- CsZnInBr4Cl2 (space group C2): LDA (remark: doubtful) hole mass (harmonic mean over directions) 1.504 m_e
- Y2SiS (space group R-3m): HSEsol density of states within about 0.2 eV of the Fermi level 0.205 states/eV per atom, mean Fermi velocity 5.533 10⁵ m/s, shear modulus (Hill average) 47.21 GPa, Young's modulus (Hill average) 117.8 GPa, elastic constant C11 126.7 GPa, elastic constant C12 49.56 GPa